Computed values

Compound & Symmetry & Method & Remark & Result \\
\hline
Sc-Ag compound ScAg$_4$ & I4/m, tetragonal & r2SCAN & metallic, and in good metals electrons carry most of the heat & κ$_{el}$ at 300 K from the Wiedemann–Franz relation 75 W m⁻¹ K⁻¹; ratio of bulk to shear moduli (K/G) 2.61; longitudinal sound velocity 4.18 km/s; speed of sound (transverse waves) 2.10 km/s; mean sound speed 2.36 km/s; characteristic Debye temperature Θ 269 K; minimum lattice thermal conductivity κ$_{min}$ 0.69 W m⁻¹ K⁻¹ \\
Ho-Ni-Sn compound HoNiSn & Pnma, orthorhombic & r2SCAN & - & main component V$_{zz}$ of the EFG tensor at Ni 2.11 ×10²¹ V/m²; nickel electric field gradient (EFG) asymmetry parameter 0.93; absolute value of eQV_zz/h at the nickel nucleus 8.27 MHz; max. NQR freq. (Ni) 4.70 MHz; main component V$_{zz}$ of the EFG tensor at Sn 10.3 ×10²¹ V/m²; tin electric field gradient (EFG) asymmetry parameter 0.08 \\
Nb-Cu-Ga-Al compound NbCuGaAl & Pmmm, orthorhombic & r2SCAN & - & formation energy from the elements -0.36 eV per atom \\
Tl3Y3HfTe8 & R-3m & r2SCAN+rVV10 & - & mean Tl Bader volume 32.1 Å^3; mean Y Bader volume 16.4 Å^3; mean Hf Bader volume 15.5 Å^3; mean Te Bader volume 44.5 Å^3 \\
K4Tb3ErS8 & R-3m & r2SCAN+rVV10 & - & ab-plane effective electron mass 0.53 m_0; electron effective mass along c 0.75 m_0 \\
Cu$_3$SiO$_4$ & I$\bar{4}$2m, tetragonal & r2SCAN & - & Curie temp. 96 K; magnetic transition temperature (MFA) 111 K; asymptotic Curie temperature 111 K; magnon band width 71 meV \\
La3SnS6 & Cmc21 & r2SCAN+rVV10 & - & 3p-projected electron count per S site in the occupied bands 4.7; band center ε_3p − E$_F$ of occupied S states -2.89 eV \\
Nb-V-Mn compound NbV$_2$Mn$_3$ & P4/mmm, tetragonal & r2SCAN & - & maximum integrated spin magnetization within an atomic sphere 2.94 μB \\
LaTiF6 & Immm & HSE06 & - & calculated smallest direct gap 3.13 eV \\
platinum indium boride (Pt$_6$In$_5$B$_2$) & P$\bar{6}$2m, hexagonal & r2SCAN & - & unscreened plasma energy of the conduction electrons 4.38 eV; lowest unscreened intraband plasma energy over electric-field directions 4.17 eV; energy of the lowest plasmon mode 13.39 eV; total solar absorptance of an opaque surface 44 %; T$_{vis}$ of a 10 nm film 25 %; energy width ΔE of the hyperbolic window 0.00 eV \\
hexagonal rhenium diboride & - & r2SCAN & - & product of resistivity and electron mean free path along the least favourable axis 17.7 ×10⁻¹⁶ Ω m² \\
CdAlSbTe & R3m, rhombohedral & GW (G₀W₀@r2SCAN) & - & calculated smallest direct gap 2.00 eV; Z factor at the valence band edge 0.78; Z$_{CBM}$ 0.79; calculated E$_g$^SOC 1.77 eV; calculated spin-orbit-corrected direct band-gap energy 1.77 eV \\